First-principles data

Formula, Space group, Method, Calculated min. direct gap [eV]
potassium strontium oxide (K₆SrO₄), P4̄3m, HSE06, 3.09